Calculated properties

At the ωB97X-D3(BJ) level, an intermediate in the gas-phase exchange of ligands between CuI and AlH<sub>3</sub> to give CuH and AlH<sub>2</sub>I (2S+1 = 1, both reactant-side and product-side bonds present) shows an Al-I internuclear distance for the bond formed in going from reactants to products of 2.73 Å and a Mayer bond order (MBO) of the Al–I bond created during the reaction of 0.56.